Simulation summary

## the gas-phase reaction TeMeF → TeMe + F
PBE0-D3(BJ) results
interatomic distance from tellurium to the fluorine atom of the leaving ligand in the reactant: 1.916 Å
overall Wiberg-Mayer bond order between the leaving ligand and the rest of the complex: 0.66
relaxed force constant of the breaking bond: 367 N/m
Bader charge of the leaving ligand in the reactant: -0.68 e
D$_{e}$ (frozen fragment geometries): 367 kJ mol⁻¹